oxygen interstitial (O_i) in amorphous InGaZnO₄, charge -2, as an oxide ion, with O bonded to Ga at 1.88 Å, Ga at 1.88 Å, In at 2.08 Å; DFT (r2SCAN) (remark: a learned potential made the glass); highest harmonic wavenumber of the defect with the host atoms frozen 654 cm^-1; net Bader charge of that oxygen atom -1.31 e